Simulation summary

| Compound | Symmetry | Case | Theory | Result |
|---|---|---|---|---|
| LaMgAl4(211) | F-43m | - | r2SCAN | surface energy per unit area 0.78 J m⁻² |
| HfZrO(12-2) | P21/c | - | r2SCAN | electron work function 3.39 eV |
| ScMn6Ga2Ge4 | P-6m2 | - | r2SCAN | maximum on-site magnetic moment 3.23 μB; saturation magnetisation μ_0M_s 0.00 T; magnitude of the spin polarisation of the Fermi-level density of states 0.00 %; energy of the lowest non-ferromagnetic order relative to the ferromagnetic state -14 meV per magnetic atom |
| orthorhombic Gd2Si2O7(100) | Pnma | - | r2SCAN | E_ads(H2O) on a metal or metalloid ion -1.48 eV; E_ads(NH3) on a metal or metalloid ion -1.32 eV; cation-site adsorption energy of H2O relative to that of NH3 -0.16 eV |
| orthorhombic CaZrO3 | Pnma | (112) surface | r²SCAN+U | surface energy per unit area 1.37 J m⁻² |
| wurtzite-derived MgGeN2 | - | - | the study of doping limits (r²SCAN, against HSE06's band edges) | n-type doping limit below the conduction band minimum 0.73 eV; p-type dopability limit above the valence band edge 1.15 eV; larger of the n-type and p-type doping limits 1.15 eV |
| TmCu2Si2(114) | I4/mmm | - | r2SCAN | surface energy per unit area 1.66 J m⁻² |
| Na2TaNiSe4 | C2/c | - | r²SCAN+rVV10 | maximum on-site magnetic moment 0.83 μB; saturation magnetisation μ_0M_s 0.00 T; energy of the lowest non-ferromagnetic order relative to the ferromagnetic state -5 meV per magnetic atom |